Simulation summary

| formula | system | functional | remark | result |
|---|---|---|---|---|
| wurtzite GaN with Y on 33.3% of the cation sites | stress-free, one quasi-random Ga32Y16N48 cell, single domain | HSE06 hybrid DFT | not checked against measurements | stiffness matrix element C11 242 GPa; stiffness matrix element C12 126 GPa; stiffness matrix element C13 116 GPa; stiffness matrix element C33 215 GPa; stiffness matrix element C44 67 GPa |
| polar orthorhombic (space group No. 29) Hf0.5Zr0.5O2 co-substituted with Gd (6.25% of cation sites) and Sc (6.25% of cation sites) plus compensating O-site vacancies (3.12% of O sites) | σ = 0, Hf14Zr14Gd2Sc2O62 SQS (one configuration), monodomain, direction 1 = longest axis, direction 3 = +P defined from the fluorite structure | DFT (PBEsol) | not checked against measurements; the polar phase is strongly distorted | stiffness matrix element C11 307 GPa; stiffness matrix element C22 397 GPa; stiffness matrix element C33 392 GPa; stiffness matrix element C23 133 GPa; stiffness matrix element C13 101 GPa; stiffness matrix element C12 124 GPa |
| Lu/Ta co-substituted Pca2₁ Hf0.5Zr0.5O2 (Lu on 6.25% of cation sites, Ta on 6.25% of cation sites) | σ = 0, Hf14Zr14Lu2Ta2O64 SQS (one configuration), monodomain, direction 1 = longest axis, direction 3 = +P defined from the fluorite structure | DFT (PBEsol) | not checked against measurements | stiffness matrix element C11 371 GPa; stiffness matrix element C22 382 GPa; stiffness matrix element C33 371 GPa; stiffness matrix element C23 127 GPa; stiffness matrix element C13 114 GPa; stiffness matrix element C12 147 GPa |
| wurtzite ZnO doped with 8.33% Ca on the cation sites | (0001) layer biaxially strained by -3%, one quasi-random Zn44Ca4O48 structure, one polar domain | r2SCAN+rVV10 | not checked against measurements | stiffness matrix element C11 199 GPa; stiffness matrix element C12 134 GPa; stiffness matrix element C13 127 GPa; stiffness matrix element C33 254 GPa; stiffness matrix element C44 26 GPa |
| cation-deficient wurtzite Al0.75Sc0.25N with 2.08% of cation sites vacant to compensate Ge on 6.25% of cation sites | fully relaxed, single Al32Sc12Ge3N48 SQS, single domain | r2SCAN+rVV10 | not checked against measurements | stiffness matrix element C11 319 GPa; stiffness matrix element C12 143 GPa; stiffness matrix element C13 117 GPa; stiffness matrix element C33 242 GPa; stiffness matrix element C44 98 GPa |
| La-doped polar orthorhombic Hf0.5Zr0.5O2 (Pca2₁) with La on 12.5% of cation sites and charge-compensating vacancies on 3.12% of O sites | (001) film, 0% biaxial strain, Hf14Zr14La4O62 SQS cell, single domain, axis 1 = long axis, axis 3 ∥ P (fluorite reference) | DFT-LDA | not checked against measurements; the polar phase is strongly distorted | stiffness matrix element C11 316 GPa; stiffness matrix element C22 363 GPa; stiffness matrix element C33 385 GPa; stiffness matrix element C23 141 GPa; stiffness matrix element C13 130 GPa; stiffness matrix element C12 142 GPa |
| wurtzite GaN with Zn on 4.17% of the cation sites and Hf on 4.17% of the cation sites | stress-free, one quasi-random Ga44Zn2Hf2N48 cell, single domain | HSE06 hybrid DFT | not checked against measurements | stiffness matrix element C11 349 GPa; stiffness matrix element C12 134 GPa; stiffness matrix element C13 103 GPa; stiffness matrix element C33 370 GPa; stiffness matrix element C44 94 GPa |
| Sr-doped polar orthorhombic Hf0.5Zr0.5O2 (Pca2₁) with Sr on 3.12% of cation sites and charge-compensating vacancies on 1.56% of O sites | (001) film, +2% biaxial strain, Zr16Hf15SrO63 SQS cell, single domain, axis 1 = long axis, axis 3 ∥ P (fluorite reference) | DFT (PBEsol) | not checked against measurements | stiffness matrix element C11 246 GPa; stiffness matrix element C22 339 GPa; stiffness matrix element C33 328 GPa; stiffness matrix element C23 103 GPa; stiffness matrix element C13 75 GPa; stiffness matrix element C12 77 GPa |
| wurtzite AlN with Sc on 41.7% of the cation sites | stress-free, one quasi-random Al28Sc20N48 cell, single domain | r2SCAN+rVV10 | - | stiffness matrix element C11 298 GPa; stiffness matrix element C12 153 GPa; stiffness matrix element C13 139 GPa; stiffness matrix element C33 168 GPa; stiffness matrix element C44 103 GPa |
| Si,C-codoped wurtzite Al0.75Sc0.25N with 2.08% of the cation sites occupied by Si and 2.08% of the anion sites by C | fully relaxed, single Al35Sc12SiCN47 SQS, single domain | r2SCAN+rVV10 | not checked against measurements | stiffness matrix element C11 333 GPa; stiffness matrix element C12 151 GPa; stiffness matrix element C13 129 GPa; stiffness matrix element C33 245 GPa; stiffness matrix element C44 107 GPa |
| Mg-Zr co-doped wurtzite AlN with 8.33% Mg and 8.33% Zr on the cation sites | (0001) layer biaxially strained by 0%, one quasi-random Al40Mg4Zr4N48 structure, one polar domain | r2SCAN+rVV10 | not checked against measurements | stiffness matrix element C11 353 GPa; stiffness matrix element C12 142 GPa; stiffness matrix element C13 116 GPa; stiffness matrix element C33 304 GPa; stiffness matrix element C44 107 GPa |
| wurtzite Al0.67Sc0.33N doped with 16.7% Ga on the cation sites | fully relaxed, single Al24Sc16Ga8N48 SQS, single domain | r2SCAN meta-GGA | not checked against measurements | stiffness matrix element C11 305 GPa; stiffness matrix element C12 146 GPa; stiffness matrix element C13 128 GPa; stiffness matrix element C33 220 GPa; stiffness matrix element C44 96 GPa |
| polar orthorhombic (Pca21) Hf0.5Zr0.5O2 with Sn on 6.25% of the cation sites | (111) film, 0% biaxial strain, Hf15Zr15Sn2O64 SQS cell, single domain, axis 1 = long axis, axis 3 ∥ P (fluorite reference) | DFT-LDA | not checked against measurements | stiffness matrix element C11 396 GPa; stiffness matrix element C22 401 GPa; stiffness matrix element C33 382 GPa; stiffness matrix element C23 133 GPa; stiffness matrix element C13 120 GPa; stiffness matrix element C12 161 GPa |
| polar orthorhombic (Pca21) ZrO2 with Al on 12.5% of the cation sites and Nb on 12.5% of the cation sites | stress-free, one quasi-random Zr24Al4Nb4O64 cell, single domain, axis 1 the long one and 3 along the polarization as counted from fluorite | r2SCAN meta-GGA | not checked against measurements | stiffness matrix element C11 189 GPa; stiffness matrix element C22 343 GPa; stiffness matrix element C33 340 GPa; stiffness matrix element C23 117 GPa; stiffness matrix element C13 40 GPa; stiffness matrix element C12 76 GPa |
| wurtzite AlN with Sc on 16.7% of the cation sites | (0001) film at +2% biaxial strain, one quasi-random Al40Sc8N48 cell, single domain | r2SCAN meta-GGA | not checked against measurements | stiffness matrix element C11 325 GPa; stiffness matrix element C12 123 GPa; stiffness matrix element C13 118 GPa; stiffness matrix element C33 234 GPa; stiffness matrix element C44 121 GPa |
| wurtzite GaN doped with 16.7% La on the cation sites | (0001) layer biaxially strained by -2%, one quasi-random Ga40La8N48 structure, one polar domain | DFT (PBEsol) | not checked against measurements | stiffness matrix element C11 265 GPa; stiffness matrix element C12 142 GPa; stiffness matrix element C13 110 GPa; stiffness matrix element C33 291 GPa; stiffness matrix element C44 57 GPa |
| Mg-Zr co-doped wurtzite AlN with 16.7% Mg and 16.7% Zr on the cation sites | (0001) layer biaxially strained by +2%, one quasi-random Al32Mg8Zr8N48 structure, one polar domain | r2SCAN meta-GGA | not checked against measurements | stiffness matrix element C11 285 GPa; stiffness matrix element C12 121 GPa; stiffness matrix element C13 116 GPa; stiffness matrix element C33 186 GPa; stiffness matrix element C44 110 GPa |
| Al-doped polar orthorhombic HfO2 (Pca2₁) with Al on 12.5% of cation sites and charge-compensating vacancies on 3.12% of O sites | (001) film, -2% biaxial strain, Hf28Al4O62 SQS cell, single domain, axis 1 = long axis, axis 3 ∥ P (fluorite reference) | r2SCAN+rVV10 | not checked against measurements; a more distorted form of the stress-free polar phase is lower | stiffness matrix element C11 333 GPa; stiffness matrix element C22 383 GPa; stiffness matrix element C33 385 GPa; stiffness matrix element C23 128 GPa; stiffness matrix element C13 78 GPa; stiffness matrix element C12 148 GPa |
| Li-Nb co-doped wurtzite GaN with 8.33% Li and 8.33% Nb on the cation sites | fully relaxed, single Ga40Li4Nb4N48 SQS, single domain | DFT (PBEsol) | not checked against measurements | stiffness matrix element C11 287 GPa; stiffness matrix element C12 121 GPa; stiffness matrix element C13 88 GPa; stiffness matrix element C33 272 GPa; stiffness matrix element C44 76 GPa |
| wurtzite ZnO doped with 33.3% Ca on the cation sites | fully relaxed, single Zn32Ca16O48 SQS, single domain | r2SCAN+rVV10 | not checked against measurements | stiffness matrix element C11 162 GPa; stiffness matrix element C12 114 GPa; stiffness matrix element C13 101 GPa; stiffness matrix element C33 121 GPa; stiffness matrix element C44 34 GPa |
| wurtzite AlN with Sr on 8.33% of the cation sites and Ge on 8.33% of the cation sites | stress-free, one quasi-random Al40Sr4Ge4N48 cell, single domain | r2SCAN+rVV10 | not checked against measurements | stiffness matrix element C11 332 GPa; stiffness matrix element C12 127 GPa; stiffness matrix element C13 106 GPa; stiffness matrix element C33 331 GPa; stiffness matrix element C44 97 GPa |
| Y-doped ferroelectric HfO2 (Pca21, 12.5% cation substitution, 3.12% of O sites vacant for charge compensation) with dopants filling adjacent (001) cation planes one after another | fully relaxed Hf28Y4O62 supercell, single-domain, x_1 along the long axis and x_3 along P, with P referenced to fluorite | r2SCAN+rVV10 | not checked against measurements; a more distorted form of the stress-free polar phase is lower | stiffness matrix element C11 375 GPa; stiffness matrix element C22 392 GPa; stiffness matrix element C33 389 GPa; stiffness matrix element C23 133 GPa; stiffness matrix element C13 115 GPa; stiffness matrix element C12 151 GPa |
| polar orthorhombic (Pca21) HfO2 with Gd on 6.25% of the cation sites and compensating vacancies on 1.56% of the O sites | (111) film at +1% biaxial strain, one quasi-random Hf30Gd2O63 cell, single domain, axis 1 the long one and 3 along the polarization as counted from fluorite | DFT (PBEsol) | not checked against measurements | stiffness matrix element C11 336 GPa; stiffness matrix element C22 369 GPa; stiffness matrix element C33 366 GPa; stiffness matrix element C23 119 GPa; stiffness matrix element C13 101 GPa; stiffness matrix element C12 129 GPa |
| Ba-doped polar orthorhombic Hf0.5Zr0.5O2 (Pca2₁) with Ba on 3.12% of cation sites and charge-compensating vacancies on 1.56% of O sites | (111) film, 0% biaxial strain, Zr16Hf15BaO63 SQS cell, single domain, axis 1 = long axis, axis 3 ∥ P (fluorite reference) | DFT-LDA | not checked against measurements | stiffness matrix element C11 394 GPa; stiffness matrix element C22 368 GPa; stiffness matrix element C33 362 GPa; stiffness matrix element C23 123 GPa; stiffness matrix element C13 125 GPa; stiffness matrix element C12 155 GPa |
| Zn-Ti co-doped wurtzite GaN with 12.5% Zn and 12.5% Ti on the cation sites | fully relaxed, single Ga36Zn6Ti6N48 SQS, single domain | r2SCAN meta-GGA | not checked against measurements | stiffness matrix element C11 322 GPa; stiffness matrix element C12 135 GPa; stiffness matrix element C13 107 GPa; stiffness matrix element C33 329 GPa; stiffness matrix element C44 84 GPa |
| La,F-codoped polar orthorhombic ZrO2 (Pca2₁) with La on 3.12% of cation sites and F on 1.56% of anion sites | σ = 0, Zr31LaO63F SQS (one configuration), monodomain, direction 1 = longest axis, direction 3 = +P defined from the fluorite structure | DFT (PBEsol) | not checked against measurements | stiffness matrix element C11 348 GPa; stiffness matrix element C22 367 GPa; stiffness matrix element C33 353 GPa; stiffness matrix element C23 126 GPa; stiffness matrix element C13 109 GPa; stiffness matrix element C12 142 GPa |
| Y/Nb co-substituted Pca2₁ ZrO2 (Y on 12.5% of cation sites, Nb on 12.5% of cation sites) | σ = 0, Zr24Y4Nb4O64 SQS (one configuration), monodomain, direction 1 = longest axis, direction 3 = +P defined from the fluorite structure | DFT-LDA | not checked against measurements | stiffness matrix element C11 369 GPa; stiffness matrix element C22 375 GPa; stiffness matrix element C33 349 GPa; stiffness matrix element C23 127 GPa; stiffness matrix element C13 118 GPa; stiffness matrix element C12 153 GPa |
| Y/Ta co-substituted Pca2₁ HfO2 (Y on 6.25% of cation sites, Ta on 6.25% of cation sites) | σ = 0, Hf28Y2Ta2O64 SQS (one configuration), monodomain, direction 1 = longest axis, direction 3 = +P defined from the fluorite structure | HSE06 hybrid DFT | not checked against measurements | stiffness matrix element C11 364 GPa; stiffness matrix element C22 414 GPa; stiffness matrix element C33 405 GPa; stiffness matrix element C23 132 GPa; stiffness matrix element C13 104 GPa; stiffness matrix element C12 139 GPa |
| wz-AlN containing Mg and Hf at overall cation-site fractions of 12.5% and 12.5%, with both dopants limited to every other (0001) cation layer | single-domain configuration, supercell of Al36Mg6Hf6N48, σ_ij = 0 for all components | DFT-LDA | not checked against measurements | stiffness matrix element C11 324 GPa; stiffness matrix element C12 138 GPa; stiffness matrix element C13 123 GPa; stiffness matrix element C33 276 GPa; stiffness matrix element C44 94 GPa |
| wurtzite AlN with Mg on 25% of the cation sites and Ge on 25% of the cation sites | stress-free, one quasi-random Al24Mg12Ge12N48 cell, single domain | DFT (PBEsol) | not checked against measurements | stiffness matrix element C11 311 GPa; stiffness matrix element C12 118 GPa; stiffness matrix element C13 95 GPa; stiffness matrix element C33 303 GPa; stiffness matrix element C44 91 GPa |
| Al,F-codoped polar orthorhombic HfO2 (Pca2₁) with Al on 6.25% of cation sites and F on 3.12% of anion sites | σ = 0, Hf30Al2O62F2 SQS (one configuration), monodomain, direction 1 = longest axis, direction 3 = +P defined from the fluorite structure | DFT (PBEsol) | not checked against measurements | stiffness matrix element C11 338 GPa; stiffness matrix element C22 380 GPa; stiffness matrix element C33 382 GPa; stiffness matrix element C23 131 GPa; stiffness matrix element C13 98 GPa; stiffness matrix element C12 131 GPa |
| Li-B co-doped wurtzite ZnO with 25% Li and 25% B on the cation sites | fully relaxed, single Zn24Li12B12O48 SQS, single domain | r2SCAN meta-GGA | not checked against measurements | stiffness matrix element C11 151 GPa; stiffness matrix element C12 72 GPa; stiffness matrix element C13 60 GPa; stiffness matrix element C33 120 GPa; stiffness matrix element C44 41 GPa |